| Compound | Space group | Case | Theory | Summed spin population Σρ(As) [electrons] | Summed spin population Σρ(Ga) [electrons] | Summed spin population Σρ(Ti) [electrons] |
|---|---|---|---|---|---|---|
| zinc-blende GaAs | F-43m | interstitial Ti, charge +2, spin 1, about C3v symmetry | r2SCAN on HSE06 geometries | 0.27 | 0.16 | 1.57 |